Computed values

HSE06+D3(BJ) run on PtTeSe4 (space group C2/m, No. 12) (remark: doubtful: it includes the strain energy of another functional's geometry) finished: energy of formation = -0.06 eV/atom
MACE-MPA-0+D3(BJ) (machine-learned potential) run on MgAg2SiS4 (space group I-42m, No. 121) (remark: without LO-TO splitting) finished: top optical phonon = 482 cm-1